monoclinic HfO2 in P21/c, Ba on Hf's site next to Sr on Hf's site by DFT-HSE06 (remark: the host may rearrange around Ba_Hf–Sr_Hf(0)) -> net spin moment (charge 0) 0 μB